{"formula": "TaGe", "sg": "P213", "case": "(110) surface", "xc": "DFT (PBEsol)", "γ_surf [J/m²]": 2.03}
{"formula": "intermetallic LaAu4In2(001)", "sg": "I4/mmm, #139", "xc": "r2SCAN meta-GGA", "γ_surf [J/m²]": 0.79}